[transition-state theory on HSE06-D3(BJ)//r²SCAN+rVV10 with a CCSD(T) cluster correction] (101)-oriented alpha-cristobalite SiO2 with a silanol number of 4.9 OH/nm2 (all single silanols), reaction O-AlMe(OH)* + H2O → O-Al(OH)2* + CH4 (co-reactant's ligand exchange; following O-H* + AlMe3 → O-AlMe2* + CH4 and then O-AlMe2* + H2O → O-AlMe(OH)* + CH4; the grafted Al is bonded to one O and one OH of the surface), 1.63 nm² surface cell (remark: r2SCAN+rVV10 missed its lab check on barriers): log10 of the gas-surface reaction rate per available site (s⁻¹) at a reactant partial pressure of 1 Torr and 200 °C = -3.4, log10 of the gas-surface reaction rate per available site (s⁻¹) at a reactant partial pressure of 1 Torr and 300 °C = -2.6, log10 of the gas-surface reaction rate per available site (s⁻¹) at a reactant partial pressure of 1 Torr and 400 °C = -2.0, log10 k for the surface reaction of the adsorbed reactant (k in s⁻¹, 100 °C) = -6.3, log10 k for the surface reaction of the adsorbed reactant (k in s⁻¹, 200 °C) = -2.3, log10 k for the surface reaction of the adsorbed reactant (k in s⁻¹, 300 °C) = 0.3
[transition-state theory on HSE06-D3(BJ)//r²SCAN+rVV10 with a ωB97M-V cluster correction] (110) surface of germanium with every outermost atom terminated by a single fluorine atom, etch step (*Ge)(*GeF)GeF2 + HF(g) → (*Ge)GeF3 + *GeHF (HF breaking the Ge-Ge chain bond; once the site has reacted with 1 F2), 1.36 nm² supercell (remark: r2SCAN+rVV10 missed its lab check on barriers): log10 of the forward rate per vacant site (s⁻¹) from the gas at a reactant partial pressure of 1 Torr and 25 °C = -17.0, log10 of the forward rate per vacant site (s⁻¹) from the gas at a reactant partial pressure of 1 Torr and 250 °C = -8.3, log10 of the forward rate per vacant site (s⁻¹) from the gas at a reactant partial pressure of 1 Torr and 600 °C = -3.6, log₁₀ of the surface reaction rate constant k (s⁻¹) from the adsorbed state at 25 °C = -13.1, log₁₀ of the surface reaction rate constant k (s⁻¹) from the adsorbed state at 250 °C = -1.9, log₁₀ of the surface reaction rate constant k (s⁻¹) from the adsorbed state at 600 °C = 4.0